Simulation summary

HSE06 hybrid DFT predicts that YSb<sub>3</sub>O<sub>6</sub> (R-3, No. 148) has a mean atomic volume of 16.7 Å3/atom.